{"compound": "hydrogen abstraction from NH3* by acac*, yielding NH2* and Hacac*, on Ir(100)", "system": "Hacac: acetylacetone (enol), acac: acetylacetonate", "method": "RPBE//rev-vdW-DF2", "remark": "not checked against measurements", "reaction energy (each species adsorbed separately) [eV]": -0.02}
{"compound": "cyclo[CH(O)CHCHCHCH]* → C5H5* + O* on the Rh(100) surface", "method": "r2SCAN+rVV10//rev-vdW-DF2", "remark": "not checked against measurements", "reaction energy (each species adsorbed separately) [eV]": -0.86}
{"compound": "elementary step AlHF* + * → AlH* + F* on NiAl(100) with Al termination", "method": "RPBE//rev-vdW-DF2", "remark": "this method puts whole depositions too far uphill", "reaction energy (each species adsorbed separately) [eV]": -0.32}